First-principles data

Compound & Case & Method & Remark & Result \\
\hline
SiSiSi(ads) → Si2(ads) + Si(ads) on the Rh(211) surface & - & harmonic transition-state theory on optB88-vdW//rev-vdW-DF2 & the same calculation in rev-vdW-DF2 missed its lab check on barriers; an adsorbate's atoms are at most weakly bonded to each other; the barrier may be too low, as DFT didn't follow the whole path & base-10 logarithm of the forward reaction rate constant in s⁻¹ at 200 °C 8.3; base-10 logarithm of the forward reaction rate constant in s⁻¹ at 300 °C 9.1; base-10 logarithm of the forward reaction rate constant in s⁻¹ at 400 °C 9.7; log10 k_b (s⁻¹ per site, unit coverages) at 300 °C 6.6 \\
the reaction cyclo[CH2CHCHCHCHCH]* → C6H6* + H* on Mo(111) & - & harmonic transition-state theory on rev-vdW-DF2 & this method missed its lab check on barriers & base-10 logarithm of the forward reaction rate constant in s⁻¹ at 200 °C 11.8; base-10 logarithm of the forward reaction rate constant in s⁻¹ at 300 °C 12.0; base-10 logarithm of the forward reaction rate constant in s⁻¹ at 400 °C 12.2; log10 k_b (s⁻¹ per site, unit coverages) at 300 °C 5.1 \\
dissociation of adsorbed H2 into 2 adsorbed H atoms on Ru(0001) at a H precoverage of 7.9 nm⁻² & periodic surface cell of 1.02 square nanometres & harmonic transition-state theory on RPBE//rev-vdW-DF2 & - & base-10 logarithm of the forward reaction rate constant in s⁻¹ at 200 °C 12.5; base-10 logarithm of the forward reaction rate constant in s⁻¹ at 300 °C 12.7; base-10 logarithm of the forward reaction rate constant in s⁻¹ at 400 °C 12.8; log10 k_b (s⁻¹ per site, unit coverages) at 300 °C 7.3; base-10 logarithm of the reaction probability per incident gas molecule at 300 °C, if not blocked by the layer -0.2 \\
cyclo[C(CHCH3)CHCHCHCH]* → cyclo[C(CHCH2)CHCHCHCH]* + H* on Ir(111) & - & harmonic transition-state theory on rev-vdW-DF2 & this method missed its lab check on barriers & base-10 logarithm of the forward reaction rate constant in s⁻¹ at 200 °C 6.5; base-10 logarithm of the forward reaction rate constant in s⁻¹ at 300 °C 7.6; base-10 logarithm of the forward reaction rate constant in s⁻¹ at 400 °C 8.4; log10 k_b (s⁻¹ per site, unit coverages) at 300 °C 6.0; log10 of the reaction probability per gas-surface collision at 300 °C 0.0 \\